First-principles data

| Crystal | System | Functional | Remark | Result |
|---|---|---|---|---|
| amorphous In-Ga-Zn oxide (In:Ga:Zn = 2:1:3) | O atom (bonded to 3 In and 1 Zn; 3.15 Å from the defect) at an O vacancy holding one H (charge +1; as H on metal; the missing O was bonded to 2 In, 1 Ga and 1 Zn; nearest metals Ga at 1.7 Å, In at 2.2 Å, In at 2.5 Å, Zn at 2.5 Å and Ga at 3.2 Å) | DFT (r2SCAN) | not checked against measurements; a learned potential made the glass; without the cell's charged background, about 0.2 eV higher per unit of positive charge; with the core hole its sign may differ | O 1s binding energy shift in the initial-state approximation, relative to the O mean in the pristine film -0.05 eV; initial-state O 1s core-level binding energy shift relative to the same atom in the defect-free structure 0.09 eV |
| aqueous reaction of H₃PO₄ with SiF₃–N(SiH₃)₂ (a molecular model of silicon nitride) to cleave the Si–N linkage | 6 extra explicit H2O, [etchant] = 1 M, associative pathway | ωB97M-V/SMD//B3LYP-D4 | this method missed its lab check | ΔG_RC relative to isolated reactants (T = 25 °C) 25.4 kJ/mol; Gibbs free energy difference ΔG at 25 °C of transition state 1 (Si-O formation accompanied by H transfer) with respect to the sum of the isolated reactants 30.3 kJ/mol; relative Gibbs energy of intermediate 1 (adduct, 25 °C, separated reactants = 0) 4.0 kJ/mol; ΔG of TS2 vs. separated reactants (H transfer, 25 °C) 36.7 kJ/mol; relative Gibbs energy of the adduct INT2 (25 °C, separated reactants as zero) 11.6 kJ/mol; relative Gibbs energy of TS3 (Si-N scission, 25 °C, separated reactants = 0) 31.3 kJ/mol |
| hydroxylated (101) face of α-cristobalite SiO₂ with 4.9 OH nm⁻² present as single silanols | band of the umbrella of CH3 bonded to O (3 modes per cell) at the reacting site before the step O-Hf(OMe)3* + H2S → O-Hf(OMe)2(SH)* + MeOH (earlier: Hf(OMe)4 monomer binds at O-H and loses OMe as MeOH), lateral cell size 1.6 nm² | DFT-PBEsol | not checked against measurements; rough, from few k-points | per-cell infrared absorption intensity summed over x and y in the surface plane 4.0 km/mol |
| 4H-carborundum | P–Be defect pair (P(Si)–Be(Si)), 4H polytype, charge 0, spin 1/2, on the hexagonal site of Si and the quasi-cubic site of Si, about C1 symmetry, nucleus: P with 4 C at 1.78 to 1.84 Å, part of the defect, 4.51 Å from the atom with the most spin | PBEsol on HSE06 geometries | - | ∫(ρ↑ − ρ↓) dV over the atom's Voronoi cell 0.003 electrons |
| CH₃C* → CH₃* + C* on Al/Ru-terminated RuAl(110) | - | RPBE//rev-vdW-DF2 | - | activation energy from the adsorbed reactant 1.75 eV |
| c-diindium trioxide | interstitial O (Oᵢ), charge -2, C3 symmetry, local vibrational mode: the 2nd highest of 3, mostly of atoms other than the defect's O | DFT (r2SCAN) | - | maximum mode kinetic-energy share among the 3 O atoms at 2.56 Å from the defect O 0.24; share of the mode's kinetic energy on an O 2.56 Å from the defect's O, the 2nd highest in share of 3 such 0.24; fraction of the mode's kinetic energy on the 3rd-highest of the 3 O atoms 2.56 Å from the defect's O 0.20; modal KE fraction (nearby O, higher value of 2) 0.05; fraction of the mode's kinetic energy on a nearby O atom (smaller contribution of 2 such atoms) 0.04; mode kinetic energy fraction on the defect O 0.02 |
| amorphous In-Ga-Zn oxide (In:Ga:Zn = 3:2:1) | In atom (with a share of the trapped electrons; neighbours O at 2.11, 2.13, 2.14, 2.16 and 2.46 Å; nearest metal In at 2.96 Å; 2.21 Å from the defect) at an O vacancy with one H 2.0 Å away (charge -1; as H on metal; the missing O was bonded to 3 In and 1 Ga; the metals nearest to the vacant site are Ga at 1.8 Å, In at 1.8 Å, In at 2.2 Å, In at 2.4 Å and Ga at 3.8 Å) | LAK ΔSCF on r2SCAN geometries | not checked against measurements; a learned potential made the glass; it may ionize in a larger cell; metals trap two of the electrons, and in HSE06 such forms are almost never as stable as charge +1; without the cell's charged background, about 0.2 eV higher per unit of positive charge | In 3d XPS binding energy shift vs. the mean over In atoms in the defect-free film -0.43 eV |
| a-InZnO (In:Zn = 1:1) | O atom (bonded to 1 In and 2 Zn; 2.67 Å from the defect) at interstitial H (charge -1; as H on metal; nearest metals Zn at 1.6 Å, In at 2.0 Å, In at 2.7 Å, Zn at 2.7 Å and Zn at 2.8 Å) | HSE06 on r2SCAN geometries | such values missed their lab check; a learned potential made the glass; usually not the lowest form at this charge; includes a lasting rearrangement of the glass | ¹⁷O quadrupole coupling constant (C_Q) 5.61 MHz |